Within r²SCAN on r²SCAN+rVV10 geometries, a C atom (in C16H41HfN4; bonded to 3 H and C; one of 8 alike) of reacted Hf(NEt2)4 (turned into C16H41HfN4 (with H from the slab, on O)) on surface-hydroxylated m-HfO2(-111) (2.3 OH_t and 2.3 OH_br per nm²) (0.57 nm⁻² coverage) (remark: other products may be lower) is found to have a net Bader charge of the carbon atom in the ground state of 0.03 e, an atoms-in-molecules (AIM) charge on C with the core vacancy present and its charge counted of -1.13 e, a Bader electrons gained by the adsorbate upon core-hole creation (overestimates the charge transfer) of 0.09 and a CLS_max − CLS_min for C 1s over like atoms (initial state) of 0.73 eV.
Al at the Ga position in α-gallium nitride (charge 0, C3v symmetry, local vibrational mode: the highest of 2, 2-fold degenerate, in a phonon gap) was studied in PBEsol at r²SCAN's lattice (remark: its lab check passed, but had no case like this), where its harmonic vibrational wavenumber equals 382 cm-1.
Within DFT-r2SCAN, a vacancy of N next to interstitial H in β-Si3N4 (space group P63/m) (on the N site with 3 Si neighbours at a mean 1.74 Å, net spin 1 μB at charge -1 and 0 μB at charge -2, in a metastable form at charge -2) (remark: one charge is never the lowest (negative U); such energies were too low in their lab check) is found to have a photon energy of vertical emission on electron capture at charge -1, if radiative of 0.49 eV, a vertical absorption energy for exciting an electron from the defect at charge -2 to the conduction band of 2.60 eV, a photon energy of vertical emission on hole capture at charge -2, if radiative of 2.39 eV and an optical ionization energy (vertical) for hole detrapping from charge -1 of 4.50 eV.
Within binary-encounter-Bethe (BEB) theory on G0W0 levels//ωB97X-D3(BJ), gaseous P(vinyl)2 (name: divinylphosphorus) (remark: not checked against measurements) is found to have a total ionization cross section at an incident electron energy of 50 eV of 14.0 Å², a total ionization cross section at an incident electron energy of 70 eV of 14.5 Å², a total ionization cross section at an incident electron energy of 100 eV of 13.7 Å², a total ionization cross section at an incident electron energy of 200 eV of 10.5 Å², a total ionization cross section at an incident electron energy of 500 eV of 6.02 Å² and a total ionization cross section at an incident electron energy of 1000 eV of 3.61 Å².
The band of the rock of CH3 bonded to Si (the highest in wavenumber of 3 such; 3 modes per cell) at the reacting site before the step O-SiMe3* + [AlMe2(OiPr)]2 → O-Al2Me3(OiPr)2* + SiMe4 (earlier: SiMe3(NMe2) binds at O-H and loses NMe2 as HNMe2) on hydroxylated (101) face of α-cristobalite SiO2 with 4.9 OH nm⁻² present as single silanols (simulation cell of 1.6 nm²) was studied in r²SCAN+rVV10 (remark: such values missed their lab check in r2SCAN+rVV10), where its harmonic band position averaged over modes with intensities as weights equals 856 cm-1 and its vibrational wavenumber in the harmonic approximation with hydrogen exchanged for deuterium equals 750 cm-1.
Within HSE06 on r²SCAN geometries, a Ga atom (bonded to 4 O; 3.43 Å from the defect) at an O vacancy (charge 0; the missing O was bonded to 1 Ga and 3 Zn; nearest metals Zn at 1.5 Å, Ga at 2.2 Å, Zn at 2.4 Å, Zn at 2.6 Å and Ga at 3.1 Å) in amorphous In-Ga-Zn oxide (In:Ga:Zn = 1:3:6) (remark: such values missed their lab check; a learned potential made the glass; it may ionize in a larger cell) is found to have a nuclear quadrupole coupling constant C_Q of ⁷¹Ga of -14.6 MHz.
Within HSE06 (relaxed in HSE06), interstitial O in amorphous In-Ga oxide (In:Ga = 3:1) (at a site where it rests at charge 0 as a peroxide ion, with O bonded to In at 2.16 Å, In at 2.25 Å, In at 2.45 Å, and O bonded to Ga at 2.01 Å, In at 2.10 Å) (remark: a learned potential made the glass; not checked against measurements, and a related check on crystals missed; one site in one model; a lower form of another sort isn't counted) is found to have a (-/2-) charge transition level below the CBM of 1.49 eV and a (-/2-) charge transition level above the VBM of 0.87 eV.
Within r²SCAN+rVV10, the reaction Si-OH + HBr → Si-Br + H2O of one molecule with one Si-OH bond in amorphous SiO2 with one OH group to six Si (modelled as Si36O75H6) (at one 1.61 Å bond picked for a low transition state, with the attacked Si bonded to 4 O, and the leaving O to 1 H and 1 Si at an angle of 125° to the bond, at the transition state) (remark: the glass is a bond-switching model; the highest of 2 saddles) is found to have a Bader atomic charge Q of the attacked silicon centre of 3.16 e, a partial charge (Bader) on the leaving O of -1.34 e, a q_Bader(Br of the molecule) of -0.67 e and a net atomic charge of the transferred H from Bader analysis of 0.65 e.
Within TASK, an O vacancy near the interface of amorphous La2O3 on amorphous SiO2 (1.8 Å into the amorphous La2O3 from interface 1) (remark: one site in one model; a metastable level in HSE06; the glass itself may hold the carrier; a nearby site is lower; a lower state of another sort isn't counted; the same calculation in HSE06 missed its lab check) is found to have a Fermi level above the amorphous La2O3 VBM at which charge states +1 and 0 have equal formation energy of 4.07 eV.
The reaction Sb(CH3)3(g) → Sb(CH3)2* + CH3* (dissociative adsorption) at the two atoms of one dimer (bare As and bare As) on clean GaAs(001)-β2(2×4) (the dimer is a top one, 2.55 nm² cell) was studied in HSE06-D3(BJ)//r²SCAN+rVV10 (remark: r2SCAN+rVV10 missed its lab check on barriers; a higher saddle may lie on the way; the adsorbed state is at another site), where its Ea (relative to the adsorbed state) equals 3.34 eV.
[Ti(C2H5NO2)(OH)(H2O)4]²⁺(aq) (octahedral, doublet, ligand bound by 1 carboxyl O, protonated at amine N; ligand, in any protonation state: glycinate) was studied in ωB97M-V/SMD//B3LYP-D4 with 12 explicit outer waters, where its summed IAO partial charge of the outer waters equals 0.52 e.
Within DFT-r2SCAN, titanium nitride (space group Fm-3m) (sheared along [1-10] on (111), cell otherwise free to relax) is found to have a lowest Christoffel eigenvalue ρv² over all propagation directions at 14% shear strain of 112.6 GPa and a lowest Christoffel eigenvalue ρv² over all propagation directions at 17.5% shear strain of 84.2 GPa.